Calculated properties

With r2SCAN meta-GGA, we obtain for the (100) surface of PtLa3Te2 [I4/mmm] (6.7 Å thick film) a mean distance to the nearest neighbour of 2.992 Å, a distance between the film's outermost nuclei of 4.730 Å and a shortest distance between two atoms of 2.758 Å.
With HSE06 hybrid DFT, we obtain for the (001) surface of In4Ag [I4/m] (9.8 Å thick film) (remark: doubtful: the cells may differ in a second way, such as a distortion that only some of them made, so their differences needn't come from the stated change) a density of states within about 0.2 eV of the Fermi level of 0.339 states/eV per atom.